MnZr₂Se₄ [No. 12], element: Mn
functional: r2SCAN+U+V (U and V by linear response)
maximum local magnetic moment (r2SCAN+U+V): 4.52 Bohr magnetons

MgCr2Se4 [Fd-3m], element: Cr
functional: r2SCAN+U+V (U and V by linear response)
maximum local magnetic moment (r2SCAN+U+V): 3.30 Bohr magnetons